formula; symmetry; case; theory; result
Ca₂Bi; I4/mmm, #139; -; r²SCAN+rVV10; max. principal κL (300 K, BTE, r2SCAN) 3.13 W/m-K
CaGa₂N₂; R-3m, #166; temperature: 300; r²SCAN; "max. principal κL (300 K, BTE, r2SCAN) 23.41 W/m-K; direction-averaged phonon thermal conductivity of the isotopically pure crystal at 300 K from the Boltzmann transport equation with r2SCAN 23.36 W/m-K; 4-phonon to total scattering rate ratio for heat-carrying modes (phonon BTE, r2SCAN, 300 K) 3.6 %; κ-weighted median phonon MFP (r2SCAN, BTE, 300 K) 51.0 nm; r2SCAN phonon thermal conductivity in the a direction at 300 K from Boltzmann transport theory 23.41 W/m-K; κ_lat,b (300 K, BTE, r2SCAN) 23.41 W/m-K"